{"formula": "single Pt adatom on Pt(111) under 3% biaxial tensile strain", "xc": "DFT (PBEsol)", "d(ad–Pt), shortest, most stable site [Å]": 2.50, "adatom z coordinate at its ground-state site, with the clean surface's topmost atom at z = 0 [Å]": 1.64, "net Bader charge at the lowest-energy adsorption site [e]": -0.06, "adatom local spin magnetic moment, magnitude, by Hirshfeld analysis at the energetically most favorable site [μB]": 0.00, "E_hcp − E_fcc [eV]": 0.309}